| compound | case | theory | remark | initial-state Ga 1s core-level binding energy shift relative to the Ga average in the defect-free film [eV] | Ga 1s BE shift (initial state only, same atom, defective minus pristine) [eV] |
|---|---|---|---|---|---|
| amorphous Ga-Zn-O with Ga:Zn = 5:1 | Ga atom (neighbours O at 1.82, 1.82, 1.82 and 1.95 Å; nearest metal Ga at 3.00 Å; 2.41 Å from the defect) at interstitial H (charge +1; as a hydroxyl; nearest metals Ga at 2.4 Å, Ga at 2.4 Å, Ga at 2.4 Å, Ga at 2.5 Å and Ga at 2.9 Å) | r2SCAN | not checked against measurements; a learned potential made the glass; without the cell's charged background, about 0.2 eV higher per unit of positive charge; with the core hole its sign may differ | 0.43 | 0.47 |
| amorphous Ga-Zn-O with Ga:Zn = 1:1 | Ga atom (bonded to 4 O; 3.29 Å from the defect) at interstitial H (charge -1; as H on metal; nearest metals Zn at 1.6 Å, Zn at 2.2 Å, Zn at 2.4 Å, Zn at 2.8 Å and Ga at 2.8 Å) | r2SCAN | not checked against measurements; a learned potential made the glass; usually not the lowest form at this charge; includes a lasting rearrangement of the glass; without the cell's charged background, about 0.2 eV higher per unit of positive charge; with the core hole its sign may differ | -0.21 | 0.05 |
| a-InGaZnO (In:Ga:Zn = 2:3:1) | Ga atom (neighbours O at 1.85, 1.87 and 1.88 Å; H at 1.55 Å; nearest metal Ga at 2.95 Å; 1.55 Å from the defect) at an O vacancy holding two H (charge 0; as two H on metals; the missing O was bonded to 1 In, 2 Ga and 1 Zn; nearest metals Ga at 2.0 Å, Ga at 2.2 Å, In at 2.3 Å, Zn at 2.8 Å and Ga at 3.4 Å) | r2SCAN | not checked against measurements; a learned potential made the glass; with the core hole its sign may differ | -0.07 | 0.01 |
| amorphous Ga-Zn oxide (Ga:Zn = 1:2) | Ga atom (neighbours O at 1.86, 1.88 and 1.89 Å; H at 1.62 Å; nearest metal Zn at 2.93 Å; 1.62 Å from the defect) at an O vacancy holding two H (charge 0; as two H on metals; the missing O was bonded to 1 Ga and 3 Zn; nearest metals Ga at 1.8 Å, Zn at 2.1 Å, Zn at 2.2 Å, Zn at 3.1 Å and Zn at 3.2 Å) | r2SCAN | not checked against measurements; a learned potential made the glass; includes a lasting rearrangement of the glass; with the core hole its sign may differ | 0.79 | 0.45 |
| a-InGaZnO (In:Ga:Zn = 3:2:1) | Ga atom (bonded to 5 O; to 4 O without the defect; 3.93 Å from the defect) at an O vacancy (charge 0; the missing O was bonded to 3 In and 1 Ga; nearest metals In at 1.9 Å, In at 2.1 Å, In at 2.4 Å, Ga at 2.4 Å and Ga at 3.7 Å) | r2SCAN | not checked against measurements; a learned potential made the glass; it may ionize in a larger cell; with the core hole its sign may differ | -0.33 | -0.15 |
| a-InGaZnO (In:Ga:Zn = 1:3:2) | Ga atom (bonded to 4 O; 2.75 Å from the defect) at interstitial H (charge -1; as H on metal; nearest metals In at 1.8 Å, In at 2.3 Å, Ga at 2.4 Å, Ga at 2.7 Å and Ga at 3.1 Å) | r2SCAN | not checked against measurements; a learned potential made the glass; usually not the lowest form at this charge; includes a lasting rearrangement of the glass; without the cell's charged background, about 0.2 eV higher per unit of positive charge; with the core hole its sign may differ | 0.15 | 0.02 |
| non-crystalline Ga2O3 | Ga atom (bonded to 4 O; 3.54 Å from the defect) at interstitial H (charge +1; as a hydroxyl; nearest metals Ga at 2.4 Å, Ga at 2.4 Å, Ga at 2.8 Å, Ga at 3.0 Å and Ga at 3.3 Å) | r2SCAN | not checked against measurements; a learned potential made the glass; without the cell's charged background, about 0.2 eV higher per unit of positive charge; with the core hole its sign may differ | -0.14 | 0.08 |
| amorphous In-Ga-O with In:Ga = 1:5 | Ga atom (bonded to 4 O; 3.27 Å from the defect) at interstitial H (charge -1; as H on metal; nearest metals Ga at 1.6 Å, In at 2.3 Å, Ga at 3.0 Å, In at 3.1 Å and Ga at 3.2 Å) | r2SCAN | not checked against measurements; a learned potential made the glass; usually not the lowest form at this charge; without the cell's charged background, about 0.2 eV higher per unit of positive charge; with the core hole its sign may differ | 0.02 | 0.00 |
| amorphous In-Ga-O with In:Ga = 1:1 | Ga atom (bonded to 5 O; 3.17 Å from the defect) at an O vacancy (charge +2; the missing O was bonded to 1 In and 2 Ga; nearest metals Ga at 1.7 Å, Ga at 1.8 Å, In at 2.1 Å, Ga at 2.9 Å and Ga at 3.2 Å) | r2SCAN | not checked against measurements; a learned potential made the glass; includes a lasting rearrangement of the glass; without the cell's charged background, about 0.2 eV higher per unit of positive charge; with the core hole its sign may differ | 0.15 | -0.09 |
| amorphous In-Ga-O with In:Ga = 1:2 | Ga atom (bonded to 5 O; to 4 O without the defect; 3.19 Å from the defect) at an O vacancy holding two H (charge +2; as one H on metal and a hydroxyl; the missing O was bonded to 3 Ga; nearest metals Ga at 1.8 Å, Ga at 2.3 Å, Ga at 2.7 Å, Ga at 3.0 Å and Ga at 3.0 Å) | r2SCAN | not checked against measurements; a learned potential made the glass; without the cell's charged background, about 0.2 eV higher per unit of positive charge; with the core hole its sign may differ | 0.49 | 0.02 |
| amorphous In-Ga-Zn oxide (In:Ga:Zn = 1:4:1) | Ga atom (bonded to 4 O; 3.80 Å from the defect) at an O vacancy (charge +2; the missing O was bonded to 1 In, 1 Ga and 1 Zn; nearest metals Zn at 2.2 Å, In at 2.4 Å, Ga at 2.7 Å, Ga at 3.2 Å and Ga at 3.8 Å) | r2SCAN | not checked against measurements; a learned potential made the glass; without the cell's charged background, about 0.2 eV higher per unit of positive charge; with the core hole its sign may differ | 0.07 | 0.10 |
| amorphous Ga-Zn-O with Ga:Zn = 2:1 | Ga atom (bonded to 4 O; 3.89 Å from the defect) at interstitial H (charge -1; as H on metal; nearest metals Ga at 1.6 Å, Zn at 2.1 Å, Ga at 2.3 Å, Ga at 2.9 Å and Ga at 3.1 Å) | r2SCAN | not checked against measurements; a learned potential made the glass; usually not the lowest form at this charge; includes a lasting rearrangement of the glass; without the cell's charged background, about 0.2 eV higher per unit of positive charge; with the core hole its sign may differ | -0.12 | 0.04 |
| amorphous In-Ga-Zn oxide (In:Ga:Zn = 4:1:1) | Ga atom (bonded to 4 O; 3.65 Å from the defect) at interstitial H (charge -1; as H on metal; nearest metals Zn at 1.8 Å, In at 1.8 Å, Zn at 3.2 Å, Ga at 3.4 Å and Ga at 3.7 Å) | r2SCAN | not checked against measurements; a learned potential made the glass; usually not the lowest form at this charge; includes a lasting rearrangement of the glass; without the cell's charged background, about 0.2 eV higher per unit of positive charge; with the core hole its sign may differ | -0.11 | 0.10 |
| amorphous In-Ga-O with In:Ga = 2:1 | Ga atom (bonded to 4 O; 2.94 Å from the defect) at an O vacancy holding one H (charge -1; as H on metal; the missing O was bonded to 4 In; nearest metals In at 2.1 Å, In at 2.2 Å, In at 2.3 Å, In at 2.4 Å and Ga at 2.7 Å) | r2SCAN | not checked against measurements; a learned potential made the glass; it may ionize in a larger cell; metals trap two of the electrons, and in HSE06 such forms are almost never as stable as charge +1; without the cell's charged background, about 0.2 eV higher per unit of positive charge; with the core hole its sign may differ | 0.27 | 0.06 |
| non-crystalline InGaZnO4 | Ga atom (bonded to 4 O; 3.90 Å from the defect) at an O vacancy with one H 2.7 Å away (charge -1; as H on metal; the missing O was bonded to 1 In and 2 Zn; the metals nearest to the vacant site are Zn at 1.2 Å, Zn at 1.8 Å, In at 2.3 Å, Ga at 2.9 Å and Ga at 2.9 Å) | r2SCAN | not checked against measurements; a learned potential made the glass; metals trap two of the electrons, and in HSE06 such forms are almost never as stable as charge +1; without the cell's charged background, about 0.2 eV higher per unit of positive charge; with the core hole its sign may differ | 0.38 | 0.00 |
| a-InGaZnO (In:Ga:Zn = 1:3:6) | Ga atom (neighbours O at 1.83, 1.85, 1.88 and 2.00 Å; nearest metal Zn at 3.10 Å; 2.0 Å from the defect) at an O vacancy (charge +2; the missing O was bonded to 1 Ga and 3 Zn; nearest metals Ga at 2.0 Å, Zn at 2.1 Å, Zn at 2.7 Å, Zn at 2.8 Å and Ga at 3.4 Å) | r2SCAN | not checked against measurements; a learned potential made the glass; without the cell's charged background, about 0.2 eV higher per unit of positive charge; with the core hole its sign may differ | 0.68 | 0.59 |
| a-InGaZnO (In:Ga:Zn = 3:1:1) | Ga atom (bonded to 4 O; 3.20 Å from the defect) at interstitial H (charge -1; as H on metal; nearest metals In at 1.9 Å, In at 1.9 Å, Ga at 3.2 Å, Ga at 3.3 Å and Ga at 3.3 Å) | r2SCAN | not checked against measurements; a learned potential made the glass; usually not the lowest form at this charge; without the cell's charged background, about 0.2 eV higher per unit of positive charge; with the core hole its sign may differ | -0.06 | -0.03 |
| amorphous In-Ga-Zn oxide (In:Ga:Zn = 5:1:3) | Ga atom (bonded to 4 O; 3.74 Å from the defect) at an O vacancy (charge 0; the missing O was bonded to 4 In; nearest metals In at 1.8 Å, In at 1.9 Å, In at 1.9 Å, In at 3.6 Å and In at 3.7 Å) | r2SCAN | not checked against measurements; a learned potential made the glass; with the core hole its sign may differ | -0.05 | -0.16 |
| amorphous In-Ga-O with In:Ga = 3:1 | Ga atom (bonded to 4 O; 3.68 Å from the defect) at interstitial H (charge -1; as a hydroxyl; nearest metals Ga at 2.7 Å, Ga at 2.7 Å, In at 2.8 Å, In at 2.8 Å and Ga at 3.2 Å) | r2SCAN | not checked against measurements; a learned potential made the glass; metals trap two of the electrons, and in HSE06 such forms are almost never as stable as charge +1; includes a lasting rearrangement of the glass; without the cell's charged background, about 0.2 eV higher per unit of positive charge; with the core hole its sign may differ | 0.06 | -0.01 |
| a-InGaZnO (In:Ga:Zn = 10:1:1) | Ga atom (bonded to 5 O; 2.48 Å from the defect) at interstitial H (charge -1; as a hydroxyl; nearest metals Ga at 2.5 Å, In at 2.7 Å, In at 2.9 Å, In at 2.9 Å and In at 2.9 Å) | r2SCAN | not checked against measurements; a learned potential made the glass; metals trap two of the electrons, and in HSE06 such forms are almost never as stable as charge +1; without the cell's charged background, about 0.2 eV higher per unit of positive charge; with the core hole its sign may differ | -0.39 | -0.01 |
| a-InGaZnO (In:Ga:Zn = 1:2:1) | Ga atom (neighbours O at 1.80, 1.85 and 1.86 Å; H at 1.58 Å; nearest metal Zn at 2.98 Å; 1.58 Å from the defect) at an O vacancy with one H 2.4 Å away (charge -1; as H on metal; the missing O was bonded to 3 Ga; the metals nearest to the vacant site are Ga at 1.4 Å, Zn at 2.0 Å, Ga at 2.3 Å, Zn at 3.0 Å and Ga at 3.2 Å) | r2SCAN | not checked against measurements; a learned potential made the glass; metals trap two of the electrons, and in HSE06 such forms are almost never as stable as charge +1; without the cell's charged background, about 0.2 eV higher per unit of positive charge; with the core hole its sign may differ | -0.01 | -0.08 |
| a-InGaZnO (In:Ga:Zn = 1:1:2) | Ga atom (bonded to 4 O; 3.13 Å from the defect) at an O vacancy (charge 0; the missing O was bonded to 1 In, 1 Ga and 2 Zn; nearest metals Ga at 1.6 Å, In at 1.6 Å, Zn at 2.7 Å, Zn at 2.9 Å and Ga at 3.1 Å) | r2SCAN | not checked against measurements; a learned potential made the glass; with the core hole its sign may differ | 0.11 | -0.13 |